Simulation summary

ωB97M-V/C-PCM//B3LYP-D4 predicts that the aqueous oxidation of the Ge-Si bond of GeH(OH)2-SiH3 (a cluster model of SiGe) by HO2⁻ (3 further explicit waters, etchant at 1 mol/L, multistep oxidation) (remark: this method missed its lab check) has a Gibbs free energy of the reactant complex relative to the separated reactants at 25 °C of 9.9 kJ mol⁻¹, a G(TS1) − G(separated reactants) for Si–O formation at 25 °C of 11.6 kJ mol⁻¹, a Gibbs energy of the uncleaved intermediate referenced to infinitely separated reactants at 25 °C of -7.3 kJ mol⁻¹, a Gibbs energy of the second transition state relative to the separated reactants (Ge-O forms, Ge-Si breaks and O-O breaks, 25 °C) of 16.2 kJ/mol and a product-complex free energy at 25 °C, referenced to the free reactants of -473.6 kJ mol⁻¹.